{"compound": "AB-type thermal ALD process for CoSi₂ on Si-terminated CoSi₂(111) (A = Co(tmeda)Cl₂, B = Si₂H₆)", "system": "doses: 10 Pa for 2 s then 100 Pa for 10 s, with 5 s purges, tmeda: tetramethylethylenediamine", "method": "a mean-field microkinetic model on r2SCAN+rVV10//rev-vdW-DF2 (worse than guessing on published processes)", "remark": "this model missed its lab check; growth from the precursor alone may be false; the precursor already loosens a ligand as it lands; the model has no sink for the precursor's carbon, so any that stays limits growth; some by-products' volatility is assumed; saturation is unsure, as dense layers rebuild the surface; no growth of CoSi2; that may be false, as this functional puts deposition too far uphill", "net per-cycle Co growth at 100 °C [atoms/nm²]": 0.00, "net per-cycle Si growth at 100 °C [atoms/nm²]": 0.00}
{"compound": "thermal atomic layer deposition of CoSi from CoH(PF₃)₄, followed by SiHCl₃ and then H₂, on the mixed Co/Si-terminated CoSi(100) surface", "system": "doses: 10 Pa for 2 s then 100 Pa for 10 s then 100 Pa for 10 s, with 5 s purges", "method": "a mean-field microkinetic model on rev-vdW-DF2 (worse than guessing on published processes)", "remark": "this model missed its lab check; growth from the precursor alone may be false; etching, with solid Co2P favoured; that may be false, as this functional puts deposition too far uphill; etching may be this functional's error", "net per-cycle Co growth at 400 °C [atoms/nm²]": -3.0, "net per-cycle Si growth at 400 °C [atoms/nm²]": -3.0}